At the r²SCAN level, the (11-20) In4GaP5 surface (R3m) (6.2 Å thin film) (remark: doubtful: it includes the strain energy of another functional's geometry) shows a surface energy of 0.8 J/m2.
At the PET-OMat-S (machine-learned potential) level, the (11-20) InAlPSb surface (P3m1) (8.5 Å thin film) shows a surface energy of 0.2 J/m2.
Measurements on ZrO2 (phase not stated) find a mean surface energy of 0.6 J/m². According to GGA-PBE, the (100) anatase-type ZrO2 surface (6.0 Å thin film) has a surface energy of 0.9 J/m2.
At the SevenNet-0 (machine-learned potential) level, the (11-20) Al2AsSb surface (R3m) (4.2 Å thin film) shows a surface energy of 0.4 J/m2.
According to MACE-MPA-0 (machine-learned potential), the (001) La2SO6 surface (C2/c) (7.9 Å thin film) has a surface energy of 0.9 J/m2.
At the WC level, the (11-20) Pd2AuSn2 surface (P3m1) (8.9 Å thin film) (remark: doubtful: it includes the strain energy of another functional's geometry) shows a surface energy of 1.0 J/m2.
At the MACE-MPA-0 (machine-learned potential) level, the (100) surface of IrNiSi2 (Pmn21) (5.2 Å film) shows a surface energy of 1.9 J/m2.
In experiments on Mo (Im-3m), the mean surface energy is 1.96 J/m² (solid-vapor, at the melting point). According to GGA-PBE, the (110) body-centered cubic Mo surface (15.4 Å thin film) (remark: doubtful: it includes the strain energy of another functional's geometry) has a surface energy of 3.0 J/m2.
At the MACE-MPA-0 (machine-learned potential) level, the (100) YCu2 surface (Imma) (6.4 Å thin film) shows a surface energy of 1.2 J/m2.
At the GGA-PBEsol level, the (010) NbSb2 surface (C2/m) (3.6 Å thin film) shows a surface energy of 1.3 J/m2.
At the PET-OMAD-S (machine-learned potential) level, the (11-20) Ag2PdSn surface (P3m1) (7.7 Å thin film) shows a surface energy of 0.8 J/m2.
At the LDA level, the (010) surface of WSiGe (Cmmm) (11.9 Å film) shows a surface energy of 2.2 J/m2.
In the lab, Au (Fm-3m) shows a mean surface energy of 1.39 J/m² (at melting point). At the r²SCAN level, the (001) surface of Au (Fm-3m) (8.3 Å film) shows a surface energy of 1.0 J/m2.
In experiments on Pd (fcc, Fm-3m), the mean surface energy is 2.1 J/m². According to GGA-PBEsol, the (001) fcc Pd surface (13.6 Å thin film) has a surface energy of 1.9 J/m2.
According to GGA-PBE, the (11-20) Mg2PBr surface (R3m) (12.7 Å thin film) has a surface energy of 0.3 J/m2.
At the GGA-PBEsol level, the (11-20) InAl2BP4 surface (P3m1) (9.4 Å thin film) shows a surface energy of 0.4 J/m2.